Relaxed structures from a DFT study of these cases:
- an In vacancy with added H near the interface of amorphous HfO2 on amorphous In2O3
- an In vacancy near the interface of amorphous HfO2 on amorphous In2O3

They can include metastable forms and reference structures, such as a clean host or a free molecule. Learned potentials proposed many of the starting structures, and made any amorphous part.

A periodic cell (HHf40In51O158, net moment 2 μB), relaxed in r2SCAN:
250
Lattice="11 0 0 0 11 0 0 0 26.2338" pbc="T T T"
O 10.916 9.522 0.007
O 9.548 7.182 0.239
Hf 7.739 8.212 0.177
O 5.896 9.525 0.204
Hf 5.54 5.549 0.275
O 0.013 4.625 0.409
In 9.868 0.271 0.609
O 1.1 0.852 0.573
In 1.823 5.758 0.587
O 3.896 6.554 0.585
O 7.757 0.924 0.736
O 2.737 3.728 0.99
O 2.853 9.682 1.128
In 5.753 0.397 1.352
In 0.784 2.946 1.41
In 4.437 8.376 1.512
O 3.798 1.312 1.572
O 8.71 9.389 1.633
O 6.527 7.32 1.686
O 9.936 2.022 1.879
In 10.726 8.357 1.898
In 7.954 2.896 2.017
O 5.602 4.679 2.059
O 1.49 7.257 2.134
In 2.16 0.161 2.451
O 6.112 2.07 2.622
In 4.209 3.13 2.653
O 1.007 4.749 2.904
O 5.641 10.136 3.109
O 0.243 10.173 3.082
O 8.217 4.707 3.173
O 1.375 1.952 3.292
In 7.51 9.152 3.28
In 6.397 6.021 3.464
O 4.327 7.493 3.477
In 10.167 5.36 3.628
O 9.931 7.457 3.699
In 2.403 6.462 3.808
In 10.305 1.429 3.911
O 8.275 1.975 4.039
O 3.517 4.574 4.145
In 6.352 0.946 4.502
O 2.725 10.522 4.477
O 4.294 2.067 4.573
In 1.612 3.602 4.638
O 7.096 7.632 4.554
O 10.439 3.436 4.801
O 7.95 10.419 4.862
In 4.327 9.044 4.963
In 0.849 9.583 5.056
In 8.237 3.66 5.349
O 2.306 8.034 5.337
O 6.383 5.061 5.408
O 1.295 5.578 5.58
In 8.903 7.517 5.634
O 10.736 0.436 5.675
O 9.261 5.502 5.74
In 4.803 3.717 5.787
O 5.158 10.809 6.01
In 3.221 0.887 6.059
O 6.69 2.432 6.13
O 1.829 2.562 6.435
O 10.39 8.816 6.454
In 9.021 10.51 6.608
O 4.696 7.983 6.788
In 10.818 4.785 6.969
In 2.633 6.692 7.012
O 4.158 5.174 7.227
In 6.016 6.287 7.196
O 7.647 7.778 7.302
O 4.235 2.32 7.414
In 0.346 1.519 7.527
O 9.729 3.003 7.481
O 1.895 10.866 7.51
In 6.016 1.261 7.714
O 7.465 10.725 7.998
O 1.563 4.953 8.181
In 5.896 9.18 8.212
O 10.158 10.991 8.378
In 2.986 3.549 8.512
O 10.09 6.104 8.511
O 7.296 4.965 8.58
O 1.657 7.614 8.581
In 0.361 9.204 8.561
O 4.69 10.879 8.826
In 8.26 6.952 9.181
O 5.947 7.281 9.184
In 8.665 3.341 9.3
O 1.515 2.113 9.365
In 2.69 0.272 9.484
O 6.626 2.22 9.505
O 9.583 8.675 9.664
In 0.85 6.02 9.826
In 8.701 10.662 9.984
O 10.326 4.447 10.067
O 4.021 4.054 10.213
In 6.018 4.346 10.173
O 6.603 9.696 10.35
O 1.386 9.925 10.342
O 9.413 1.72 10.556
In 5.681 0.573 10.687
In 0.395 2.823 11.098
O 3.718 0.858 11.221
In 5.743 7.815 11.247
O 7.792 4.04 11.263
O 7.942 7.102 11.259
O 3.593 7.357 11.254
O 1.636 4.763 11.491
O 0.474 7.193 11.519
O 5.746 5.728 11.792
In 2.037 8.604 11.781
In 9.639 8.222 11.851
In 3.646 5.354 11.974
O 8.872 10.142 12.022
O 6.71 0.997 12.387
In 8.322 2.353 12.366
O 10.2 3.627 12.733
O 1.241 1.845 12.803
In 7.733 5.574 12.788
In 3.301 2.02 12.852
In 0.21 5.494 13.004
O 4.377 3.69 13.148
O 5.756 8.748 13.167
H 10.557 10.059 13.301
O 0 9.195 13.377
In 7.275 10.202 13.372
O 9.505 6.703 13.458
O 2.981 9.091 13.531
O 9.237 1.593 14.057
O 7.163 3.528 14.059
O 3.968 6.105 14.173
O 1.257 4.254 14.388
O 3.722 0.94 14.54
Hf 0.078 2.513 14.499
O 6.759 6.032 14.575
O 0.881 6.771 14.686
Hf 4.432 8.132 14.699
In 2.112 10.498 14.729
Hf 5.374 4.361 14.799
O 8.493 9.073 14.837
O 6.899 0.389 15.164
O 0.497 0.576 15.241
Hf 10.288 8.048 15.164
Hf 2.387 5.555 15.534
Hf 7.965 2.283 15.552
O 9.65 3.671 15.597
O 1.115 8.808 15.747
O 3.525 3.893 15.897
O 5.968 8.381 15.916
O 3.724 9.806 16.069
Hf 4.899 0.651 16.174
O 5.873 2.67 16.195
O 9.27 6.558 16.299
O 3.284 7.258 16.32
Hf 7.128 6.897 16.405
Hf 8.082 10.18 16.54
O 9.128 0.911 16.622
O 0.857 2.553 16.593
O 5.665 5.411 16.682
O 10.066 9.431 16.879
Hf 0.113 0.828 17.347
Hf 9.407 4.738 17.256
O 1.728 5.139 17.392
Hf 2.342 8.601 17.442
O 8.017 3.277 17.455
O 6.214 10.728 17.468
O 3.648 1.226 17.601
Hf 2.538 3.18 17.626
O 7.83 8.424 17.745
O 1.517 10.444 17.876
Hf 6.226 4.04 17.969
O 7.632 5.67 18.206
O 0.694 7.574 18.182
O 4.384 3.499 18.534
O 10.603 4.499 18.797
Hf 9.935 8.656 18.796
O 8.473 10.427 18.807
O 1.505 1.72 18.938
O 10.091 1.604 19.043
Hf 6.564 9.709 19.125
O 3.219 9.085 19.232
Hf 2.933 0.22 19.367
Hf 1.205 5.877 19.376
O 5.848 7.875 19.404
O 2.122 3.941 19.638
O 3.162 6.299 19.589
O 9.104 7.199 19.873
O 4.977 10.803 19.883
Hf 0.239 2.973 20.123
O 6.145 4.504 20.058
Hf 7.174 6.424 20.174
O 10.502 9.915 20.244
Hf 8.953 0.645 20.409
Hf 4.088 3.727 20.502
Hf 4.056 7.676 20.546
O 7.22 1.834 20.582
O 0.549 7.444 20.701
O 3.667 1.758 20.774
O 7.184 10.278 21.051
O 0.29 4.952 21.203
O 1.945 10.788 21.198
O 9.585 2.538 21.339
O 8.43 5.176 21.293
Hf 5.631 0.825 21.516
O 5.516 6.649 21.531
Hf 0.865 9.139 21.734
Hf 7.468 3.517 21.819
Hf 9.914 6.569 21.837
O 1.097 2.507 21.994
O 3.208 4.767 21.989
O 7.832 7.644 21.954
O 5.384 2.898 22.13
O 2.818 8.08 22.071
O 9.346 0.159 22.353
O 10.039 8.562 22.643
O 4.28 10.96 22.713
Hf 2.483 1.093 22.815
Hf 8.068 9.594 22.86
Hf 1.328 4.48 23.03
O 6.499 4.787 23.228
Hf 10.252 1.819 23.269
O 0.622 6.474 23.271
Hf 6.578 6.804 23.372
O 6.813 0.34 23.51
O 8.227 2.79 23.497
Hf 4.469 4.425 23.602
O 6.203 8.838 23.632
O 0.827 0.621 23.8
O 3.011 2.851 23.814
O 1.193 9.06 23.821
O 9.152 6.328 23.874
O 10.763 3.687 24.013
O 4.636 6.444 24.032
Hf 2.677 7.337 24.025
O 2.526 5.265 24.513
Hf 5.071 10.328 24.513
Hf 10.508 7.908 24.678
O 8.626 9.067 24.786
O 3.159 0.443 24.858
O 3.576 8.939 24.897
O 9.388 1.142 25.007
Hf 7.465 1.799 25.087
In 9.424 4.81 25.325
O 6.923 6.597 25.449
O 4.98 3.918 25.511
O 5.508 1.174 25.556
O 1.332 7.438 25.626
Hf 1.839 10.079 25.577
In 3.55 2.264 25.861
O 7.886 3.626 26.179

A periodic cell (HHf40In51O158, charge +2, net moment 2 μB), relaxed in r2SCAN:
250
Lattice="11 0 0 0 11 0 0 0 26.2338" pbc="T T T"
O 10.866 9.457 0.019
Hf 7.702 8.121 0.189
O 5.832 9.459 0.249
Hf 5.587 5.439 0.333
O 9.505 7.121 0.271
O 10.969 4.546 0.488
In 1.844 5.618 0.506
In 9.774 0.182 0.588
O 1.07 0.761 0.556
O 3.896 6.413 0.572
O 7.712 0.866 0.718
O 2.703 3.631 0.983
O 2.724 9.54 1.178
In 0.757 2.785 1.267
In 5.748 0.325 1.389
In 4.382 8.271 1.415
O 3.795 1.231 1.587
O 8.654 9.348 1.64
O 6.5 7.194 1.658
O 9.901 1.929 1.84
In 10.67 8.359 1.898
In 7.944 2.867 2.034
O 5.589 4.582 2.119
O 1.491 7.197 2.111
In 2.147 0.131 2.446
O 6.128 1.997 2.635
In 4.201 3.035 2.698
O 1.116 5.072 2.887
O 8.262 4.741 2.993
O 0.238 10.173 3.085
O 1.415 2.025 3.207
O 5.647 10.135 3.212
In 7.499 9.137 3.32
O 4.288 7.501 3.414
In 6.509 5.924 3.458
In 10.146 5.362 3.559
O 9.999 7.466 3.7
In 10.331 1.423 3.857
In 2.48 6.463 3.903
O 8.303 2.019 4.086
O 3.539 4.489 4.185
In 6.403 0.938 4.545
O 7.171 7.559 4.523
O 2.741 10.558 4.463
O 4.402 1.991 4.637
O 10.496 3.463 4.579
In 1.604 3.642 4.647
In 4.31 9.049 4.875
O 7.971 10.427 4.874
In 0.878 9.622 5.067
O 6.475 4.985 5.417
O 2.312 8.065 5.354
In 8.368 3.587 5.514
O 1.367 5.585 5.635
In 8.992 7.512 5.637
O 10.781 0.505 5.65
O 9.331 5.485 5.685
In 4.857 3.685 5.825
In 3.264 0.876 6.084
O 5.184 10.667 6.131
O 6.743 2.376 6.201
O 1.891 2.582 6.41
O 10.421 8.883 6.443
In 9.071 10.571 6.594
O 4.701 7.863 6.659
In 10.84 4.982 7.092
In 2.716 6.728 7.082
In 6.103 6.273 7.171
O 7.653 7.841 7.203
O 4.257 5.145 7.275
O 9.714 3.109 7.362
In 0.41 1.591 7.509
O 4.258 2.273 7.479
O 1.964 10.877 7.493
In 6.069 1.295 7.819
In 5.877 9.251 7.849
O 7.517 10.737 8.02
O 1.659 5.061 8.206
O 10.234 0.066 8.328
O 10.188 6.528 8.358
In 3.03 3.596 8.536
In 0.383 9.189 8.541
O 7.346 5.083 8.608
O 1.805 7.704 8.687
O 4.838 10.824 8.966
In 8.333 7.13 9.127
O 6.057 7.583 9.143
O 1.589 2.133 9.341
In 8.758 3.44 9.314
In 2.764 0.309 9.454
O 6.694 2.282 9.564
O 9.622 8.84 9.731
In 0.758 6.069 9.816
O 10.537 4.307 9.884
In 8.8 10.806 9.924
O 4.083 4.044 10.247
In 6.078 4.381 10.188
O 1.397 10.018 10.312
O 9.418 1.755 10.576
O 6.868 9.889 10.658
In 5.72 0.694 10.78
In 0.438 2.886 11.093
O 3.731 0.874 11.242
O 7.989 7.153 11.235
O 3.727 7.348 11.165
In 5.828 7.852 11.219
O 7.875 4.112 11.264
O 1.661 4.866 11.522
O 0.496 7.305 11.542
In 2.194 8.601 11.537
O 5.8 5.766 11.786
In 9.64 8.291 11.884
In 3.687 5.378 11.963
O 8.711 10.19 12.018
In 8.334 2.415 12.379
O 6.66 1.131 12.521
O 1.246 1.916 12.815
O 10.207 3.689 12.783
In 7.753 5.624 12.809
In 3.305 2.058 12.854
In 0.231 5.569 12.994
O 4.406 3.707 13.144
O 5.698 8.784 13.141
O 2.893 9.024 13.442
In 7.157 10.263 13.422
O 9.502 6.714 13.472
O 10.643 9.271 13.57
O 9.23 1.613 14.065
O 7.191 3.57 14.098
O 3.943 6.112 14.161
O 1.224 4.324 14.415
Hf 0.04 2.614 14.46
O 3.656 0.96 14.556
O 6.717 6.055 14.583
H 10.71 10.934 14.582
Hf 4.398 8.132 14.672
In 2.15 10.473 14.673
Hf 5.376 4.364 14.801
O 0.849 6.779 14.774
O 8.457 9.113 14.829
O 0.357 0.469 15.083
O 6.858 0.4 15.212
Hf 10.236 8.034 15.244
Hf 7.939 2.287 15.567
Hf 2.403 5.545 15.563
O 9.659 3.652 15.674
O 1.098 8.83 15.667
O 3.502 3.868 15.892
O 5.963 8.411 15.864
O 3.707 9.796 16.007
Hf 4.87 0.654 16.193
O 5.839 2.663 16.19
O 9.167 6.537 16.317
O 3.284 7.256 16.331
Hf 7.051 6.888 16.433
O 0.931 2.355 16.472
O 9.101 0.892 16.615
Hf 8.023 10.173 16.579
O 5.609 5.397 16.692
O 10.017 9.44 16.911
Hf 9.33 4.74 17.3
Hf 0.04 0.808 17.417
O 1.694 5.078 17.393
Hf 2.257 8.581 17.398
O 7.962 3.255 17.473
O 6.154 10.715 17.5
O 3.63 1.189 17.634
Hf 2.508 3.137 17.618
O 7.777 8.411 17.748
O 1.477 10.444 17.826
Hf 6.17 4.021 17.983
O 0.629 7.532 18.125
O 7.56 5.647 18.237
O 4.33 3.471 18.533
O 10.567 4.457 18.791
Hf 9.89 8.627 18.823
O 8.424 10.408 18.82
O 1.443 1.699 18.925
O 10.039 1.576 19.053
Hf 6.516 9.673 19.147
O 3.136 9.061 19.188
Hf 2.887 0.18 19.372
Hf 1.167 5.841 19.366
O 5.791 7.838 19.372
O 2.079 3.904 19.644
O 3.107 6.277 19.586
O 9.02 7.192 19.891
O 4.912 10.715 19.932
Hf 0.196 2.947 20.141
O 6.082 4.462 20.077
Hf 7.105 6.391 20.201
O 10.464 9.901 20.246
Hf 8.899 0.608 20.438
Hf 4.039 3.679 20.51
Hf 3.994 7.677 20.515
O 7.168 1.791 20.601
O 0.47 7.425 20.651
O 3.628 1.71 20.771
O 7.151 10.231 21.069
O 0.242 4.915 21.199
O 1.893 10.754 21.199
O 8.391 5.131 21.28
O 9.544 2.492 21.351
Hf 5.588 0.778 21.543
O 5.445 6.652 21.509
Hf 0.819 9.098 21.736
Hf 7.417 3.484 21.828
Hf 9.865 6.527 21.836
O 1.056 2.471 22.003
O 3.16 4.714 21.998
O 7.78 7.583 21.998
O 2.756 8.069 22.05
O 5.335 2.848 22.151
O 9.301 0.115 22.375
O 9.995 8.515 22.646
O 4.225 10.917 22.736
Hf 2.436 1.05 22.825
Hf 8.029 9.545 22.883
Hf 1.287 4.437 23.024
O 6.437 4.77 23.202
O 0.637 6.452 23.224
Hf 10.21 1.782 23.28
Hf 6.455 6.789 23.369
O 6.761 0.311 23.517
O 8.189 2.774 23.51
Hf 4.423 4.372 23.609
O 6.152 8.818 23.652
O 0.783 0.576 23.809
O 2.984 2.791 23.825
O 1.143 9.011 23.837
O 9.204 6.26 23.903
O 4.532 6.414 23.965
Hf 2.612 7.291 24.002
O 10.749 3.638 24.052
O 2.472 5.202 24.532
Hf 5.016 10.291 24.528
Hf 10.466 7.842 24.683
O 8.586 9.008 24.805
O 3.117 0.384 24.888
O 3.524 8.877 24.931
O 9.341 1.119 25.013
Hf 7.412 1.767 25.087
In 9.396 4.747 25.358
O 6.869 6.543 25.418
O 4.972 3.861 25.509
O 5.472 1.111 25.578
O 1.28 7.346 25.639
Hf 1.789 10.023 25.577
In 3.565 2.204 25.864
O 7.815 3.606 26.193

A periodic cell (HHf40In51O158, charge +1, net moment 3 μB), relaxed in r2SCAN:
250
Lattice="11 0 0 0 11 0 0 0 26.2338" pbc="T T T"
O 10.862 9.456 0.003
O 9.503 7.11 0.239
Hf 7.693 8.128 0.168
O 5.84 9.459 0.228
Hf 5.597 5.444 0.322
O 10.984 4.55 0.465
In 1.856 5.62 0.479
O 3.907 6.419 0.549
In 9.781 0.186 0.587
O 1.064 0.76 0.554
O 7.714 0.866 0.712
O 2.704 3.632 0.975
O 2.732 9.537 1.167
In 0.757 2.795 1.275
In 5.749 0.322 1.383
In 4.392 8.271 1.417
O 3.792 1.227 1.58
O 6.498 7.185 1.633
O 8.655 9.332 1.625
O 9.899 1.935 1.842
In 10.67 8.335 1.879
In 7.939 2.87 2.032
O 5.585 4.572 2.101
O 1.479 7.147 2.096
In 2.145 0.124 2.443
O 6.128 1.99 2.633
In 4.202 3.023 2.698
O 8.27 4.762 2.933
O 1.103 5.03 2.89
O 0.231 10.154 3.055
O 1.409 2.013 3.206
O 5.635 10.112 3.185
In 7.495 9.132 3.308
In 6.508 5.906 3.444
O 4.288 7.468 3.402
In 10.14 5.343 3.573
O 10.017 7.456 3.699
In 10.321 1.419 3.861
In 2.476 6.431 3.893
O 8.293 2.029 4.09
O 3.538 4.459 4.188
In 6.4 0.923 4.549
O 7.166 7.544 4.501
O 2.729 10.53 4.453
O 4.404 1.952 4.639
O 10.493 3.448 4.602
In 1.604 3.615 4.658
In 4.296 9.012 4.865
O 7.965 10.421 4.866
In 0.855 9.583 5.033
O 2.302 8.038 5.339
O 6.473 4.937 5.394
O 10.788 0.483 5.644
In 8.361 3.558 5.557
O 1.359 5.562 5.633
In 8.988 7.505 5.617
O 9.313 5.472 5.69
In 4.855 3.635 5.833
In 3.261 0.83 6.085
O 5.169 10.61 6.134
O 6.737 2.333 6.23
O 1.909 2.551 6.415
O 10.416 8.865 6.45
In 9.071 10.558 6.59
O 4.684 7.803 6.655
In 10.831 4.966 7.089
In 6.094 6.223 7.139
In 2.707 6.7 7.076
O 7.627 7.799 7.171
O 4.253 5.094 7.277
O 9.712 3.085 7.374
In 0.424 1.574 7.517
O 4.254 2.208 7.508
O 1.972 10.849 7.524
In 5.859 9.215 7.816
In 6.074 1.262 7.866
O 7.518 10.685 8.042
O 1.656 5.032 8.2
O 10.231 0.062 8.327
O 10.182 6.497 8.383
In 3.037 3.572 8.535
In 0.433 9.218 8.527
O 7.325 5.044 8.592
O 1.8 7.679 8.693
O 4.892 10.763 9.023
In 8.305 7.085 9.078
O 6.094 7.62 9.174
In 8.764 3.392 9.326
O 1.61 2.112 9.361
In 2.822 0.312 9.467
O 6.731 2.227 9.608
O 9.628 8.849 9.735
In 0.77 6.038 9.812
O 10.544 4.265 9.894
In 8.786 10.792 9.904
In 6.081 4.341 10.19
O 4.081 4.019 10.256
O 1.423 10.032 10.31
O 9.44 1.685 10.631
In 5.808 0.571 10.847
O 7.143 9.906 11.019
In 0.46 2.864 11.109
O 8 7.051 11.187
O 3.759 7.355 11.171
In 5.867 7.854 11.241
O 3.805 0.833 11.265
O 7.887 4.086 11.258
O 1.672 4.862 11.521
O 0.543 7.3 11.55
In 2.232 8.616 11.517
O 5.81 5.75 11.772
In 9.65 8.147 11.752
In 3.7 5.382 11.953
In 8.356 2.417 12.399
O 6.752 1.086 12.585
O 9.336 9.952 12.737
O 1.274 1.909 12.832
In 3.339 2.07 12.82
O 10.22 3.708 12.788
In 7.757 5.586 12.809
In 0.256 5.576 13.004
O 4.419 3.722 13.142
O 5.712 8.743 13.185
O 9.518 6.771 13.447
O 2.893 9.06 13.425
In 7.248 10.167 13.405
O 10.426 9.579 13.678
O 9.255 1.639 14.085
O 7.21 3.607 14.094
O 3.933 6.115 14.16
O 1.234 4.329 14.41
O 3.693 0.993 14.536
Hf 0.053 2.63 14.478
O 6.722 6.096 14.543
In 2.158 10.534 14.622
H 10.759 10.929 14.611
Hf 4.36 8.13 14.671
Hf 5.38 4.398 14.797
O 0.831 6.805 14.759
O 0.385 0.513 15.118
O 8.211 8.831 15.065
O 6.893 0.37 15.209
Hf 10.173 8.053 15.208
Hf 7.945 2.297 15.564
Hf 2.384 5.561 15.562
O 1.036 8.882 15.582
O 9.66 3.676 15.676
O 3.511 3.901 15.901
O 5.769 8.351 16.009
O 3.645 9.84 16.004
Hf 4.876 0.671 16.18
O 5.843 2.669 16.165
O 9.239 6.557 16.34
O 3.203 7.282 16.308
Hf 7.09 6.986 16.365
O 0.928 2.409 16.487
O 9.107 0.923 16.618
O 5.647 5.43 16.65
Hf 8.019 10.198 16.61
O 10.011 9.475 16.898
Hf 9.332 4.765 17.304
Hf 0.04 0.849 17.412
O 1.687 5.099 17.395
Hf 2.22 8.642 17.353
O 7.956 3.275 17.468
O 6.143 10.734 17.507
O 3.631 1.211 17.622
Hf 2.518 3.164 17.62
O 7.773 8.435 17.8
O 1.453 10.482 17.839
Hf 6.174 4.065 17.955
O 0.626 7.568 18.123
O 7.567 5.689 18.207
O 4.341 3.501 18.523
O 10.568 4.481 18.797
Hf 9.88 8.647 18.803
O 8.414 10.45 18.819
O 1.448 1.726 18.926
O 10.04 1.604 19.057
O 3.124 9.067 19.15
Hf 6.508 9.695 19.153
Hf 2.883 0.199 19.36
Hf 1.172 5.869 19.356
O 5.788 7.865 19.387
O 2.082 3.927 19.64
O 3.119 6.27 19.597
O 9.049 7.192 19.883
O 4.894 10.721 19.94
Hf 0.2 2.972 20.139
O 6.096 4.492 20.055
Hf 7.115 6.415 20.171
O 10.455 9.912 20.238
Hf 8.897 0.636 20.435
Hf 4.045 3.714 20.498
Hf 3.993 7.696 20.497
O 7.165 1.812 20.596
O 0.493 7.439 20.656
O 3.635 1.738 20.753
O 7.144 10.259 21.067
O 0.245 4.934 21.197
O 1.894 10.775 21.187
O 9.542 2.519 21.348
O 8.387 5.156 21.275
Hf 5.579 0.803 21.534
O 5.444 6.656 21.493
Hf 0.819 9.119 21.724
Hf 7.418 3.507 21.82
Hf 9.87 6.543 21.824
O 1.056 2.491 21.999
O 3.154 4.725 21.996
O 7.779 7.614 21.974
O 2.767 8.096 22.04
O 5.333 2.877 22.137
O 9.301 0.135 22.369
O 9.998 8.533 22.635
O 4.224 10.945 22.733
Hf 2.43 1.067 22.823
Hf 8.027 9.564 22.873
Hf 1.284 4.454 23.02
O 6.44 4.783 23.198
O 0.64 6.469 23.223
Hf 10.203 1.805 23.278
Hf 6.456 6.803 23.341
O 6.759 0.325 23.514
O 8.178 2.776 23.498
Hf 4.425 4.385 23.6
O 6.152 8.83 23.638
O 0.776 0.598 23.798
O 2.986 2.802 23.821
O 1.148 9.032 23.822
O 9.202 6.278 23.88
O 4.534 6.428 23.945
O 10.737 3.664 24.04
Hf 2.618 7.309 23.986
O 2.475 5.216 24.524
Hf 5.018 10.303 24.519
Hf 10.471 7.858 24.666
O 8.587 9.019 24.791
O 3.111 0.391 24.884
O 3.529 8.888 24.914
O 9.344 1.135 25.012
Hf 7.414 1.78 25.087
In 9.392 4.785 25.367
O 6.872 6.548 25.393
O 4.974 3.868 25.495
O 5.473 1.119 25.575
O 1.291 7.37 25.628
Hf 1.793 10.021 25.58
In 3.566 2.21 25.86
O 7.814 3.616 26.181

A periodic cell (HHf40In51O158, charge +1, net moment 3 μB), relaxed in r2SCAN:
250
Lattice="11 0 0 0 11 0 0 0 26.2338" pbc="T T T"
O 10.866 9.454 0.004
O 9.504 7.104 0.234
Hf 7.698 8.129 0.167
O 5.843 9.458 0.23
Hf 5.602 5.432 0.32
O 10.984 4.554 0.476
In 1.858 5.625 0.492
In 9.778 0.183 0.573
O 1.074 0.754 0.552
O 3.915 6.413 0.554
O 7.716 0.869 0.707
O 2.711 3.633 0.972
O 2.74 9.533 1.168
In 0.767 2.788 1.257
In 5.758 0.319 1.384
In 4.401 8.267 1.415
O 3.804 1.228 1.58
O 6.52 7.197 1.65
O 8.664 9.34 1.616
O 9.908 1.935 1.822
In 10.679 8.35 1.884
In 7.951 2.872 2.026
O 5.596 4.575 2.104
O 1.496 7.179 2.104
In 2.162 0.124 2.441
O 6.142 1.992 2.626
In 4.215 3.023 2.698
O 1.124 5.057 2.883
O 8.273 4.753 2.953
O 0.254 10.157 3.065
O 1.427 2.02 3.194
O 5.657 10.111 3.192
In 7.51 9.105 3.3
O 4.315 7.462 3.4
In 6.511 5.912 3.452
In 10.152 5.354 3.556
O 9.979 7.46 3.676
In 10.345 1.417 3.836
In 2.499 6.439 3.891
O 8.318 2.018 4.076
O 3.556 4.462 4.188
O 2.772 10.532 4.444
In 6.431 0.923 4.535
O 7.156 7.549 4.533
O 4.437 1.954 4.635
O 10.508 3.454 4.576
In 1.615 3.628 4.645
O 7.991 10.413 4.842
In 4.336 9.01 4.864
In 0.904 9.595 5.042
O 2.34 8.042 5.338
O 6.495 4.942 5.4
In 8.39 3.562 5.531
O 10.833 0.499 5.621
O 1.375 5.57 5.63
In 8.993 7.509 5.63
O 9.335 5.48 5.683
In 4.877 3.641 5.832
In 3.3 0.836 6.077
O 5.215 10.618 6.149
O 6.769 2.341 6.212
O 1.954 2.567 6.397
O 10.442 8.863 6.427
In 9.118 10.57 6.541
O 4.722 7.808 6.654
In 10.841 4.989 7.094
In 6.132 6.23 7.14
In 2.742 6.686 7.066
O 7.653 7.814 7.211
O 4.285 5.097 7.285
O 9.731 3.095 7.362
In 0.469 1.596 7.488
O 4.288 2.213 7.503
O 2.03 10.85 7.502
In 6.106 1.257 7.835
In 5.901 9.22 7.811
O 7.583 10.716 8.016
O 1.669 5.017 8.196
O 10.324 0.046 8.261
O 10.192 6.532 8.382
In 3.048 3.556 8.529
In 0.435 9.153 8.525
O 7.346 5.085 8.612
O 1.831 7.655 8.666
In 8.335 7.143 9.149
O 4.946 10.767 9.052
O 6.092 7.649 9.203
O 1.614 2.096 9.347
In 8.768 3.438 9.313
In 2.816 0.27 9.464
O 6.73 2.256 9.581
In 0.785 6.034 9.808
O 9.658 8.882 9.762
In 8.913 10.864 9.797
O 10.551 4.275 9.879
O 4.087 4.01 10.249
In 6.077 4.365 10.173
O 1.434 9.98 10.304
O 9.43 1.72 10.607
In 5.758 0.706 10.824
O 7.121 9.902 10.81
In 0.464 2.865 11.095
O 7.989 7.143 11.248
O 3.675 7.319 11.209
O 3.759 0.865 11.255
O 7.873 4.094 11.257
In 5.781 7.789 11.256
O 1.654 4.809 11.526
O 0.481 7.24 11.52
In 2.13 8.578 11.614
O 5.785 5.725 11.787
O 8.232 10.02 11.837
In 9.651 8.288 11.893
In 3.666 5.337 11.962
In 8.31 2.412 12.393
O 6.651 1.092 12.591
O 1.24 1.887 12.824
O 10.197 3.656 12.77
In 7.747 5.606 12.816
In 3.297 2.04 12.865
In 0.212 5.543 12.988
O 5.649 8.766 13.139
O 4.394 3.69 13.155
O 9.489 6.677 13.47
O 2.896 9.028 13.473
O 10.557 9.276 13.473
In 7.059 10.221 13.599
O 9.184 1.607 14.075
O 7.184 3.625 14.091
O 3.905 6.09 14.166
O 1.197 4.303 14.411
Hf 0.014 2.591 14.458
O 6.668 6.122 14.543
H 10.697 10.894 14.49
O 3.64 0.947 14.566
Hf 4.346 8.098 14.695
In 2.105 10.468 14.669
Hf 5.348 4.407 14.801
O 0.827 6.787 14.752
O 0.304 0.447 15.037
O 8.261 9.028 14.989
Hf 10.22 8.136 15.086
O 6.819 0.454 15.278
Hf 7.915 2.341 15.579
Hf 2.347 5.544 15.561
O 9.651 3.676 15.662
O 1.065 8.836 15.682
O 3.475 3.885 15.9
O 5.832 8.409 15.937
O 3.647 9.819 16.047
Hf 4.823 0.657 16.218
O 5.822 2.712 16.191
O 9.181 6.587 16.296
O 3.222 7.25 16.33
Hf 7.075 6.971 16.381
O 0.921 2.322 16.453
O 9.072 0.965 16.63
Hf 8.01 10.234 16.638
O 5.614 5.454 16.66
O 10.02 9.558 16.916
Hf 9.333 4.803 17.271
Hf 0.005 0.792 17.414
O 1.637 5.076 17.388
Hf 2.232 8.601 17.401
O 7.95 3.324 17.461
O 6.112 10.729 17.529
Hf 2.481 3.145 17.616
O 3.611 1.223 17.658
O 7.776 8.448 17.78
O 1.47 10.461 17.847
Hf 6.149 4.079 17.953
O 7.548 5.708 18.205
O 0.609 7.555 18.155
O 4.306 3.524 18.516
O 10.536 4.479 18.797
Hf 9.864 8.643 18.782
O 8.385 10.455 18.832
O 1.418 1.712 18.924
O 10.025 1.58 19.058
O 3.117 9.065 19.202
Hf 6.486 9.693 19.169
Hf 2.86 0.193 19.38
Hf 1.142 5.855 19.37
O 5.774 7.857 19.382
O 2.055 3.916 19.642
O 3.095 6.268 19.579
O 9.043 7.188 19.879
O 4.883 10.733 19.946
Hf 0.175 2.964 20.132
O 6.082 4.486 20.055
Hf 7.111 6.411 20.169
O 10.447 9.89 20.226
Hf 8.877 0.634 20.443
Hf 4.023 3.709 20.493
Hf 3.981 7.67 20.509
O 7.15 1.81 20.598
O 0.494 7.416 20.686
O 3.612 1.739 20.765
O 7.128 10.258 21.079
O 0.225 4.925 21.204
O 1.874 10.776 21.201
O 9.524 2.517 21.345
O 8.372 5.156 21.279
Hf 5.566 0.805 21.541
O 5.446 6.648 21.498
Hf 0.808 9.11 21.724
Hf 7.404 3.505 21.819
Hf 9.858 6.541 21.829
O 1.036 2.487 22.002
O 3.143 4.731 21.992
O 7.774 7.618 21.971
O 2.761 8.083 22.049
O 5.32 2.878 22.137
O 9.3 0.129 22.369
O 9.993 8.53 22.639
O 4.214 10.939 22.736
Hf 2.418 1.066 22.828
Hf 8.023 9.561 22.877
Hf 1.273 4.449 23.024
O 6.435 4.777 23.207
O 0.621 6.458 23.243
Hf 10.197 1.806 23.275
Hf 6.463 6.795 23.344
O 6.753 0.323 23.517
O 8.17 2.772 23.494
Hf 4.415 4.387 23.597
O 6.154 8.824 23.648
O 0.768 0.6 23.81
O 2.975 2.804 23.821
O 1.145 9.028 23.825
O 9.178 6.281 23.879
O 4.535 6.427 23.946
O 10.728 3.663 24.048
Hf 2.618 7.304 23.993
O 2.473 5.214 24.526
Hf 5.018 10.301 24.52
Hf 10.471 7.854 24.667
O 8.592 9.025 24.795
O 3.11 0.39 24.885
O 3.53 8.885 24.917
O 9.336 1.137 25.008
Hf 7.408 1.784 25.085
In 9.392 4.795 25.374
O 6.867 6.55 25.402
O 4.974 3.863 25.491
O 5.471 1.116 25.576
O 1.293 7.37 25.635
Hf 1.795 10.017 25.581
In 3.569 2.207 25.858
O 7.809 3.626 26.182
